DFT results

non-crystalline SiO2 with 4.1 surface OH groups per square nanometer, reaction [C6H4N3]* + Hf(NMe2)4 → NMe2* + [C6H4N3]Hf(NMe2)3 (Hf(NMe2)4 = tetrakis(dimethylamido)hafnium) at a full inhibitor layer of benzotriazole (bound by benzotriazole + OH* → C6H4N3* + H2O; 2.1 per nm²), 1.45 nm² cell, gas at 10 Pa | transition-state theory on HSE06-D3(BJ)//r2SCAN+rVV10 (remark: not checked against measurements; an unconfirmed saddle; one patch of a glass that a learned potential made; the slab has a lower form; with estimated vibrations) | log10 of the net rate per site in s⁻¹ at 150 °C, ignoring competing reactions -6.5 | log10 of the net rate per site in s⁻¹ at 250 °C, ignoring competing reactions -6.2 | log10 of the net rate per site in s⁻¹ at 350 °C, ignoring competing reactions -5.9
clean Mo(110), reaction C5H13O2Si* + H2O → C5H14O3Si + H* at a full inhibitor layer of trimethoxy(propyl)silane (bound by Si(nPr)(OMe)3 → SiC5H13O2* + CH2O* + ½ H2; 2.0 per nm²), 1.54 nm² cell, gas at 10 Pa | transition-state theory on r2SCAN+rVV10 (remark: this method missed its lab check on layers' densities and losses; a higher saddle may lie on the way; a lower path may exist; the loss may only thin the layer; with estimated vibrations) | log10 of the net rate per site in s⁻¹ at 150 °C, ignoring competing reactions -15.5 | log10 of the net rate per site in s⁻¹ at 250 °C, ignoring competing reactions -12.3 | log10 of the net rate per site in s⁻¹ at 350 °C, ignoring competing reactions -10.1 | log10 of the net rate per site in s⁻¹ at 450 °C, ignoring competing reactions -8.4
amorphous Si3N4, surface groups: 4.3 NH2/nm² + 4.3 NH/nm², reaction [C2F3O2]* + MoCl5 → Cl* + [C2F3O2]MoCl4 at a full inhibitor layer of CF3COOH (bound by CF3COOH + NH2* → C2O2F3* + NH3; 3.4 per nm²), less one molecule per cell,, 1.16 nm² cell, gas at 10 Pa | transition-state theory on HSE06-D3(BJ)//r2SCAN+rVV10 (remark: not checked against measurements; its edge-sharing tetrahedra may be unusually reactive; one patch of a glass that a learned potential made; the slab has a lower form; with estimated vibrations) | log10 of the net rate per site in s⁻¹ at 250 °C, ignoring competing reactions -15.7 | log10 of the net rate per site in s⁻¹ at 400 °C, ignoring competing reactions -12.5 | log10 of the net rate per site in s⁻¹ at 550 °C, ignoring competing reactions -10.3
clean Ru(0001), reaction CoCp(CO)2 → C7H4CoO2* + H* (by C-H scission; CoCp(CO)2 = dicarbonyl(cyclopentadienyl)cobalt) at a full inhibitor layer of (dimethylamino)trimethylsilane (bound by SiMe3(NMe2) → SiC5H14N* + ½ H2; 1.9 per nm²), 1.57 nm² cell, gas at 10 Pa | transition-state theory on rev-vdW-DF2//r2SCAN+rVV10 (remark: not checked against measurements; from a constrained structure, not a true saddle; the inhibitors move aside, over an unknown barrier; the rate leaves out the wait in a deeper state, so may be far too fast; the top may be a constrained point on the way into the layer; with estimated vibrations) | log10 of the net rate per site in s⁻¹ at 150 °C, ignoring competing reactions -9.9 | log10 of the net rate per site in s⁻¹ at 250 °C, ignoring competing reactions -8.3 | log10 of the net rate per site in s⁻¹ at 350 °C, ignoring competing reactions -7.1
clean TiN(100) surface, reaction MoF6 → MoF5* + F*, 1.16 nm² cell, gas at 10 Pa | transition-state theory on r2SCAN+rVV10 (remark: this method missed its lab check on sticking probabilities; a structure isn't fully relaxed; the path was followed in a higher electronic state) | log10 of the net rate per site in s⁻¹ at 150 °C, ignoring competing reactions 4.2 | log10 of the net rate per site in s⁻¹ at 250 °C, ignoring competing reactions 4.2 | log10 of the net rate per site in s⁻¹ at 350 °C, ignoring competing reactions 4.2 | log10 of the net rate per site in s⁻¹ at 450 °C, ignoring competing reactions 4.1
amorphous HfO2 with 6.7 OH per nm², reaction O-H* + RuCpEt(CO)2 → O-Ru(C5H5)(CO)2* + C2H6 (RuCpEt(CO)2 = dicarbonyl(cyclopentadienyl)(ethyl)ruthenium), 1.19 nm² cell, gas at 10 Pa | transition-state theory on r2SCAN+rVV10 (remark: this method missed its lab check on sticking probabilities; one patch of a glass that a learned potential made; with estimated vibrations) | log10 of the net rate per site in s⁻¹ at 150 °C, ignoring competing reactions -9.9 | log10 of the net rate per site in s⁻¹ at 250 °C, ignoring competing reactions -8.4 | log10 of the net rate per site in s⁻¹ at 350 °C, ignoring competing reactions -7.3 | log10 of the net rate per site in s⁻¹ at 450 °C, ignoring competing reactions -6.5
non-crystalline Al2O3 with 7.2 surface OH groups per square nanometer, reaction O-[C4H12NSi]* + WF6 → O-WF5* + [C4H12NSi]F at a full inhibitor layer of bis(dimethylamino)dimethylsilane (bound by SiMe2(NMe2)2 + H* → SiC4H12N* + C2H7N; 1.8 per nm²), less one molecule per cell,, 1.11 nm² cell, gas at 10 Pa | transition-state theory on HSE06-D3(BJ)//r2SCAN+rVV10 (remark: not checked against measurements; an unconfirmed saddle; one patch of a glass that a learned potential made; other bonds change too; the slab has a lower form; with estimated vibrations) | log10 of the net rate per site in s⁻¹ at 250 °C, ignoring competing reactions -0.5 | log10 of the net rate per site in s⁻¹ at 400 °C, ignoring competing reactions -0.7 | log10 of the net rate per site in s⁻¹ at 550 °C, ignoring competing reactions -0.8
bare Cu(100), reaction SiMe3(NMe2) → C5H14NSi* + H* (by C-H scission; SiMe3(NMe2) = (dimethylamino)trimethylsilane), 1.01 nm² cell, gas at 10 Pa | transition-state theory on rev-vdW-DF2//r2SCAN+rVV10 (remark: this method missed its lab check on sticking probabilities; assumes that the H is carried off) | log10 of the net rate per site in s⁻¹ at 150 °C, ignoring competing reactions -5.9 | log10 of the net rate per site in s⁻¹ at 250 °C, ignoring competing reactions -5.1 | log10 of the net rate per site in s⁻¹ at 350 °C, ignoring competing reactions -4.5 | log10 of the net rate per site in s⁻¹ at 450 °C, ignoring competing reactions -4.1
hydroxylated monoclinic ZrO2(-111) with 4.5 bridging OH nm⁻², reaction O-H* + Hf(NMe2)4 → O-Hf(NMe2)3* + HNMe2 (Hf(NMe2)4 = tetrakis(dimethylamido)hafnium) at a full inhibitor layer of trimethoxy(propyl)silane (bound by Si(nPr)(OMe)3 + H* → SiC5H13O2* + CH4O; 2.3 per nm²), less one molecule per cell,, 1.33 nm² cell, gas at 10 Pa | transition-state theory on rev-vdW-DF2//r2SCAN+rVV10 (remark: not checked against measurements; with estimated vibrations) | log10 of the net rate per site in s⁻¹ at 150 °C, ignoring competing reactions 4.1 | log10 of the net rate per site in s⁻¹ at 250 °C, ignoring competing reactions 4.0 | log10 of the net rate per site in s⁻¹ at 350 °C, ignoring competing reactions 2.6
clean W(110), reaction WCl5 → WCl4* + Cl* at a full inhibitor layer of acetic acid (bound by AcOH → C2H3O2* + ½ H2; 7.4 per nm²), 1.48 nm² cell, gas at 10 Pa | transition-state theory on rev-vdW-DF2//r2SCAN+rVV10 (remark: not checked against measurements; from a constrained structure, not a true saddle; the adsorbed precursor is ionized, so this holds only at about one per cell; the final products' energy is unknown; with estimated vibrations) | log10 of the net rate per site in s⁻¹ at 250 °C, ignoring competing reactions -43.5 | log10 of the net rate per site in s⁻¹ at 400 °C, ignoring competing reactions -34.0 | log10 of the net rate per site in s⁻¹ at 550 °C, ignoring competing reactions -27.8
bare Co(0001), reaction [C4H9S]* + MoO2Cl2 → Cl* + [C4H9S]MoO2Cl at a full inhibitor layer of butanethiol (bound by BuSH → C4H9S* + ½ H2; 6.1 per nm²), 1.47 nm² cell, gas at 10 Pa | transition-state theory on rev-vdW-DF2//r2SCAN+rVV10 (remark: not checked against measurements; from a constrained structure, not a true saddle; the separated products may be too high; the top may be a constrained point on the way into the layer; with estimated vibrations) | log10 of the net rate per site in s⁻¹ at 250 °C, ignoring competing reactions -24.6 | log10 of the net rate per site in s⁻¹ at 400 °C, ignoring competing reactions -19.3 | log10 of the net rate per site in s⁻¹ at 550 °C, ignoring competing reactions -15.8
H/Si(100)-(2×1) at one H per dimer atom, reaction SnCl4 → SnCl3* + Cl* (opening one of the surface's Si-Si bonds), 1.18 nm² cell, gas at 10 Pa | transition-state theory on optB88-vdW//r2SCAN+rVV10 (remark: r2SCAN+rVV10 missed its lab check on sticking probabilities; other bonds change too; with estimated vibrations) | log10 of the net rate per site in s⁻¹ at 150 °C, ignoring competing reactions -8.1 | log10 of the net rate per site in s⁻¹ at 250 °C, ignoring competing reactions -6.5 | log10 of the net rate per site in s⁻¹ at 350 °C, ignoring competing reactions -5.4 | log10 of the net rate per site in s⁻¹ at 450 °C, ignoring competing reactions -5.3
non-crystalline TiO2 with 4.1 surface OH groups per square nanometer, reaction O-H* + MoOF4 → O-MoOF3* + HF, 1.46 nm² cell, gas at 10 Pa | transition-state theory on rev-vdW-DF2//r2SCAN+rVV10 (remark: this method missed its lab check on sticking probabilities; one patch of a glass that a learned potential made) | log10 of the net rate per site in s⁻¹ at 150 °C, ignoring competing reactions 4.2 | log10 of the net rate per site in s⁻¹ at 250 °C, ignoring competing reactions 3.7 | log10 of the net rate per site in s⁻¹ at 350 °C, ignoring competing reactions 3.0 | log10 of the net rate per site in s⁻¹ at 450 °C, ignoring competing reactions 2.5
amorphous Ta2O5 with 4.7 OH per nm², carrying the product of O-H* + Ru(dmbd)(CO)3 → O-Ru(CO)3(dmbd·H)*, reaction Ru(CO)3(dmbd·H)* + H2 → RuH(CO)3* + dmbd·H2, 1.27 nm² cell, gas at 10 Pa | transition-state theory on r2SCAN+rVV10 (remark: not checked against measurements; a higher saddle may lie on the way; one patch of a glass that a learned potential made; the precursor's own reaction is doubtful; the slab has a lower form) | log10 of the net rate per site in s⁻¹ at 150 °C, ignoring competing reactions -5.1 | log10 of the net rate per site in s⁻¹ at 250 °C, ignoring competing reactions -3.6 | log10 of the net rate per site in s⁻¹ at 350 °C, ignoring competing reactions -2.5 | log10 of the net rate per site in s⁻¹ at 450 °C, ignoring competing reactions -1.7